Calculated properties

formula & space group & theory & gain of a non-collinear order over the lowest collinear one [meV per magnetic atom] & gain of a non-collinear order with the crystal held [meV per magnetic atom] & gain of a non-coplanar order over the lowest flat or collinear one [meV per magnetic atom] & gain of the lowest order found, collinear or not, over the try's own [meV per magnetic atom] & net moment per magnetic atom with spins free to turn [μB] & magnetisation with spins free to turn [T] \\
\hline
Mn₂Ni & Pnma & r2SCAN & 0.0 & 0.0 & 0.0 & 0.0 & 0.00 & 0.00 \\